Simulation summary

[DFT-r2SCAN] excess boron atom in a-Ti35Si22N43, in one cell, at the highest saddle of the easiest endless path, with nearby atoms N 1.90, Si 1.96, Ti 2.03, Si 2.09, Ti 2.16, Ti 2.24 Å away (remark: a learned potential made the glass): imaginary mode frequency of B, lowest of three, host atoms frozen = 27 1/cm, vibrational wavenumber of B in the frozen host (intermediate of three modes) = 546 1/cm, wavenumber of the highest of three localised boron modes in a rigid host = 820 1/cm
[DFT-r2SCAN] excess boron atom in a-WN, in one cell, at the highest saddle of the easiest endless path, with nearby atoms N 1.46, W 2.07, W 2.15, W 2.39 Å away (remark: a learned potential made the glass): imaginary mode frequency of B, lowest of three, host atoms frozen = 130 1/cm, vibrational wavenumber of B in the frozen host (intermediate of three modes) = 612 1/cm, wavenumber of the highest of three localised boron modes in a rigid host = 897 1/cm